Simulation summary

At the rev-vdW-DF2 level, an AP-stacked bilayer of GaSe-structured AlSe with the AbbA CbbC stacking sequence (anion positions in capital letters, lowest atomic plane first) (remark: not checked against measurements; sensitive to the choice of valence shells) shows an E − E(AbbA BaaB) of -0.20 meV per unit cell and a van der Waals gap (distance between facing atomic planes) of 3.257 Å. At the HSE06-D3(BJ) on r2SCAN+rVV10 geometries level, an antiparallel bilayer of GaSe-type InTe in AbbA AccA stacking (anion positions in capital letters, lowest atomic plane first) (remark: not checked against measurements; sensitive to the layer spacing, which this method didn't relax) shows an E − E(AbbA BaaB) of 166.55 meV per unit cell. According to rev-vdW-DF2, a bilayer of GaSe-type Ga2SeTe (Se-Ga-Ga-Te from the bottom) in AbbA CbbC stacking (anion positions in capital letters, lowest atomic plane first) (remark: not checked against measurements; sensitive to the choice of valence shells) has an E − E(AbbA BaaB) of -5.67 meV per unit cell and a van der Waals gap (distance between facing atomic planes) of 3.258 Å. According to rev-vdW-DF2, an AP-stacked bilayer of GaSe-structured AlTe with the AbbA CbbC stacking sequence (anion positions in capital letters, lowest atomic plane first) (remark: not checked against measurements; sensitive to the choice of valence shells) has an E − E(AbbA BaaB) of -0.79 meV per unit cell and a van der Waals gap (distance between facing atomic planes) of 3.452 Å. At the LDA level, a bilayer of GaSe-type Ga2SSe (S-Ga-Ga-Se from the bottom) on GaS midway between AbbA BaaB and AbbA CbbC stacking (site letters run upward, cations lowercase and anions uppercase, layers constrained to equal in-plane lattice constants) (remark: not checked against measurements) shows an E − E(AbbA BaaB) of 14.10 meV per unit cell, a van der Waals gap (distance between facing atomic planes) of 3.141 Å and a potential step ΔV (upper minus lower vacuum) of 210.7 mV.